Calculated properties

SevenNet-0 (machine-learned potential) predicts that α-RhBi2 ((001) biaxial strain, ε = +3%) has an energy relative to the unstrained cell of 12.12 meV/atom and a mean in-plane stress, positive in tension of 2.499 GPa.
MACE-MPA-0 (machine-learned potential) gives KNbO2S [P4mm] (+3% biaxial strain in the (001) plane) an energy relative to the unstrained cell of 19.66 meV/atom and a mean in-plane stress, positive in tension of 5.307 GPa.
PBEsol predicts that an ultrathin sheet of GeSSe (biaxially strained in plane by +1%) (remark: doubtful: it includes the strain energy of another functional's geometry) has an energy relative to the unstrained cell of 8.793 meV/atom.
rev-vdW-DF2 gives an ultrathin sheet of Hf2TiS3Se3 (biaxially strained in plane by +2%) an energy relative to the unstrained cell of 8.517 meV/atom and a mean in-plane stress, positive in tension of 1.725 N/m.
r2SCAN predicts that Sc2In2GaN5 [Cm] (+3% shear strain between [100] and [010]) has an energy relative to the unstrained cell of 2.251 meV/atom and a shear stress of 1.995 GPa.
CHGNet 0.3.0 (machine-learned potential) predicts that rhombohedral Ni4In7Sb [R3m] ((0001) biaxial strain, ε = +2.4%) has an energy relative to the unstrained cell of 3.163 meV/atom and a mean in-plane stress, positive in tension of 1.105 GPa.
PET-MAD-S 1.6 (machine-learned potential) predicts that Ag5Ti2F13 [C2/m] (+0.5% biaxial strain in the (001) plane) has an energy relative to the unstrained cell of 0.165 meV/atom and a mean in-plane stress, positive in tension of 0.392 GPa.
SevenNet-0 (machine-learned potential) predicts that MnP-type NiSi [Pnma] (+0.5% uniaxial deformation along [010]) has an energy relative to the unstrained cell of 0.025 meV/atom and a uniaxial stress, positive in tension of 0.130 GPa.